First-principles data

CrNbCN (11-20) (space group R3m, No. 160), 9.2 Å film
functional: DFT-PBEsol
surface energy σ: 2.65 J/m2

HgZn2S2Se (space group R3m), (11-20) surface, 3.9 Å film
functional: DFT-r2SCAN
surface energy σ: 0.23 J/m2

NaRhS2 (space group P-3m1), (11-20) surface, 9.0 Å film
functional: MACE-MPA-0 (machine-learned potential)
surface energy σ: 0.81 J/m2

SrNi2Si2 (101) (space group I4/mmm, No. 139), 3.7 Å film
functional: MACE-MPA-0 (machine-learned potential)
surface energy σ: 1.13 J/m2